Computed values

Formula  Space group  Functional  Im ε$_{inter}$ at ħω = 0.5 eV  Im ε$_{inter}$ at ħω = 0.75 eV  Im ε$_{inter}$ at ħω = 1 eV  Im ε$_{inter}$ at ħω = 1.25 eV  Im ε$_{inter}$ at ħω = 1.5 eV  Im ε$_{inter}$ at ħω = 2 eV
Ca3Zn2Sn  Cmmm  r²SCAN  41  18  13  15  15  12
intermetallic MgPd$_{4}$In  Cmmm  r²SCAN  50  23  17  14  14  11